When BaY2O2 (space group I4/mmm) is calculated with r2SCAN-L, the volume is 28.7 Å^3/atom.

When TlGa₃Al₂As₆ (space group P3m1, no. 156) (cell parameters taken from TlGa₃Al₂P₆) is calculated with r²SCAN, the min. optical phonon freq. at Γ (imag. as negative) is 19.69 cm^-1.